Calculations on the (311) facet of purple gold (Al2Au) (12.7 Å film) with r2SCAN meta-GGA yield a mean nearest-neighbor separation of 2.570 Å, a slab thickness d between the centres of the outermost atoms of 11.52 Å and a minimum atomic pair distance r_min of 2.538 Å.
With r2SCAN meta-GGA, we obtain for the (010) surface of CuHg2InSe4 (Cm) (6.3 Å film) a mean nearest-neighbor separation of 2.478 Å, a slab thickness d between the centres of the outermost atoms of 4.844 Å and a minimum atomic pair distance r_min of 2.363 Å.
With GGA-PBEsol, we obtain for the (11-20) surface of CrB2 (R-3m) (4.3 Å film) a mean nearest-neighbor separation of 1.814 Å, a slab thickness d between the centres of the outermost atoms of 3.045 Å and a minimum atomic pair distance r_min of 1.638 Å.
Calculations on CrB-type BNb (100) (Cmcm) (8.2 Å film) with r2SCAN meta-GGA yield a mean nearest-neighbor separation of 2.073 Å, a slab thickness d between the centres of the outermost atoms of 6.419 Å and a minimum atomic pair distance r_min of 1.779 Å.
Calculations on the (001) facet of tolovkite (IrSSb) (9.0 Å film) with HSE06 hybrid DFT yield a mean nearest-neighbor separation of 2.390 Å, a slab thickness d between the centres of the outermost atoms of 7.609 Å and a minimum atomic pair distance r_min of 2.245 Å.
Calculations on AuCsTe (001) (Pmma) (7.3 Å film) with HSE06 hybrid DFT yield a mean nearest-neighbor separation of 3.002 Å, a slab thickness d between the centres of the outermost atoms of 4.205 Å and a minimum atomic pair distance r_min of 2.611 Å.
Calculations on a (10-10) film of RuCoCu (about 9 Å thick, with Pd for the outermost Cu) with GGA-PBEsol yield a mean nearest-neighbor separation of 2.454 Å, a thickness between the outermost atoms of 8.261 Å and a distance from a substituted site to the nearest host atom in the film of 2.549 Å.
Calculations on AuCaGa (110) (C2/m) (7.8 Å film) with r2SCAN meta-GGA yield a mean nearest-neighbor separation of 2.702 Å, a slab thickness d between the centres of the outermost atoms of 6.586 Å and a minimum atomic pair distance r_min of 2.518 Å.
Calculations on MnRuVZn (110) (F-43m) (4.2 Å film) with r2SCAN meta-GGA (remark: doubtful) yield a mean nearest-neighbor separation of 2.474 Å, a slab thickness d between the centres of the outermost atoms of 2.617 Å and a minimum atomic pair distance r_min of 2.422 Å.
With r2SCAN meta-GGA, we obtain for As2BaIrNi (100) (I-4m2) (6.0 Å film) a mean nearest-neighbor separation of 2.540 Å, a slab thickness d between the centres of the outermost atoms of 4.580 Å and a minimum atomic pair distance r_min of 2.291 Å.
With GGA-PBEsol, we obtain for InSb2Se (010) (P-1) (14.0 Å film) a mean nearest-neighbor separation of 2.752 Å, a slab thickness d between the centres of the outermost atoms of 12.54 Å and a minimum atomic pair distance r_min of 2.662 Å.
With r2SCAN meta-GGA, we obtain for RuTa5W4 (110) (P4/mmm) (9.0 Å film) a mean nearest-neighbor separation of 2.704 Å, a slab thickness d between the centres of the outermost atoms of 6.779 Å and a minimum atomic pair distance r_min of 2.565 Å.